Computed values

o-hafnium oxide (Pca2<sub>1</sub>, #29), -1.5% strain applied along the [001] axis by DFT-PBEsol -> frequency of the lowest Γ-point optical mode (negative values denote imaginary frequencies) 126.7 cm-1, average lattice thermal conductivity at 300 K 12.69 W/m-K, average κ<sub>L</sub> at 300 K (isotopically pure) 12.73 W/m-K [measured: unstrained HfO2 (phase not stated): thermal conductivity 1.73 W/(m K) (ceramic, density 9.0 g/cm3)]
CdZnHgSe<sub>3</sub> (Cc, #9), +1% strain applied along the [010] axis by DFT-HSE06 -> computed bandgap energy 1.06 eV
rutile MgF2 (P42/mnm) by PET-OMat-S (machine-learned potential) -> average lattice thermal conductivity at 300 K 17.51 W/m-K, κ<sub>ph</sub>(300 K) perpendicular to the c axis 14.52 W/m-K, c-axis phonon thermal conductivity κ<sub>ph</sub> at T = 300 K 23.50 W/m-K, average κ<sub>L</sub> at 300 K (isotopically pure) 17.76 W/m-K [measured: thermal conductivity 0.151 W/(cm K) (293 K), thermal conductivity 21 W/(m K) (single crystal, in the basal plane), thermal conductivity 21 W/(m K) (rutile, single crystal, along c, 300 K)]
Bi<sub>2</sub>Ca<sub>4</sub>O (I4/mmm, #139) by DFT (LDA) -> mean atomic volume 24.8 Å³/atom